Calculated properties

| compound | case | method | remark | ⁷¹Ga QCC (C_Q) [MHz] |
|---|---|---|---|---|
| amorphous InGaZnO4 of low density (4.75 g/cm³) | Ga atom (bonded to 4 O at 1.80 to 1.93 Å), defect-free, quenched sample 4 | LAK on r²SCAN geometries | such values missed their lab check; a learned potential made the glass | 18.4 |